Compound, Symmetry, Case, Theory, Remark, Result, measured
hcp Pb(0001) slab, P6_3/mmc, 14.6 Å film, SCAN, doubtful: it includes the strain energy of another functional's geometry, γ_surf 0.36 J/m2, Pb (Fm-3m): mean surface energy 0.56 J/m² (generally measured just below the melting point)
WTi5C6, C2/m, -, DFT-r2SCAN, -, density of states within about 0.4 eV of the Fermi energy 0.261 states/eV per atom, -
BaSrHfZrO6, Cm, -, DFT-PBEsol, -, average volume per atom 14.0 Å^3/atom, -
silver subfluoride (Ag2F), -, "(11-20)-oriented surface, 5.9 Å film", DFT-PBE, -, E_vac − E_F 4.62 eV, -
6H-CdI2, P3m1, "free-standing 2D crystal, 2 layers", DFT (LDA), -, ionization energy 6.32 eV, -
cubic Co3O4, -, -, DFT-PBEsol, not the ground state, lattice constant a 7.982 angstrom, a = 8.083 Å (spinel)
SnGeO4, Cmmm, "neutral Ge vacancy (VGe), 24-atom cell, from the pure elements", MACE-MPA-0 (machine-learned potential), -, formation energy 10.97 eV, -
WGeSi, I4mm, -, DFT-PBE, -, lattice constant a 3.287 angstrom; c-axis length 8.084 angstrom, -
WSeTe, P6_3mc, "free-standing 2D crystal, 1 layer", PBE+D3(BJ), -, nearest-neighbor distance averaged over all atoms 2.606 angstrom; thickness excluding van der Waals radii 3.513 angstrom; lattice constant a 3.396 angstrom, -
α-Fe, -, -, DFT-PBEsol, -, compression modulus 226 GPa, bulk modulus 169.8 GPa (bcc)
sinoite (Si2N2O), -, "substitutional Ga impurity at the Si site (GaSi), 12.5% Ga", DFT (LDA), doubtful, net magnetic moment of the simulation cell (spin only) 0.000 μ_B; max. atomic spin moment m_s 0.000 μ_B, -
hcp Na(0001) slab, -, 12.4 Å film, RPBE, -, calculated E_g 0.00 eV, "bulk Na (bcc, Im-3m): band gap 0 eV (a metal, no gap)"